First-principles data

Calculations on electrons in CaGa2SnO6 (R-3) with HSE06 with spin–orbit coupling yield a Seebeck coefficient (1e+18 cm⁻³ doping, 600 K) of -454 μV K⁻¹, a Seebeck coefficient (1e+19 cm⁻³ doping, 600 K) of -260 μV K⁻¹ and a Seebeck coefficient (1e+20 cm⁻³ doping, 600 K) of -98 μV K⁻¹.
Calculations on conduction electrons in AlCl3 (C2/m, monoclinic) with r²SCAN with spin–orbit coupling yield a Seebeck coefficient (1e+18 cm⁻³ doping, 600 K) of -670 μV K⁻¹, a Seebeck coefficient (1e+19 cm⁻³ doping, 600 K) of -472 μV K⁻¹, a Seebeck coefficient (1e+20 cm⁻³ doping, 600 K) of -279 μV K⁻¹ and a Seebeck coefficient (1e+21 cm⁻³ doping, 600 K) of -114 μV K⁻¹.
Calculations on conduction electrons in IrPTe (P2_13, cubic) with HSE06 with spin–orbit coupling yield a Seebeck coefficient (1e+18 cm⁻³ doping, 600 K) of -531 μV K⁻¹, a Seebeck coefficient (1e+19 cm⁻³ doping, 600 K) of -335 μV K⁻¹, a Seebeck coefficient (1e+20 cm⁻³ doping, 600 K) of -155 μV K⁻¹ and a Seebeck coefficient (1e+21 cm⁻³ doping, 600 K) of -59 μV K⁻¹.
Calculations on holes in CuCd2GaTe4 (I-42m) with r²SCAN with spin–orbit coupling (remark: The undoped crystal's own electrons and holes change the coefficient by 10 μV/K or more up to 10¹⁹ per cm³ at 900 K, and the second set's often at heavier doping and lower temperature too. Those values hang on the gap, and on giving electrons and holes the same relaxation time. r2SCAN usually makes a gap too narrow. HSE06 gives these bands a gap of 1.09 eV) yield a Seebeck coefficient (1e+18 cm⁻³ doping, 600 K) of 558 μV K⁻¹, a Seebeck coefficient (1e+19 cm⁻³ doping, 600 K) of 368 μV K⁻¹, a Seebeck coefficient (1e+20 cm⁻³ doping, 600 K) of 184 μV K⁻¹ and a Seebeck coefficient (1e+21 cm⁻³ doping, 600 K) of 64 μV K⁻¹.